1. NaZnP in P63/mmc: SCAN enthalpy of formation -0.5 eV atom⁻¹
2. rhombohedral ScSb3S6 in R-3, #148: DFT-PBEsol direction-averaged optical dielectric constant 11.18, long-wavelength index of refraction (isotropic average) 3.344
3. trigonal CrTi2SiC4 in P3m1, #156: r2SCAN+rVV10 largest local magnetic moment (spin contribution) 1.740 μB
4. cubic Cs2NaZnF6 in Fm-3m, #225, at 4 gigapascals: hybrid DFT (HSE06) V/N 16 Å3/atom